{"formula": "Cs6AuCuO2", "sg": "P-6m2", "case": "-0.5% biaxial strain in the (0001) plane", "xc": "RPBE+D3", "theoretical VBM–CBM gap [eV]": 1.66}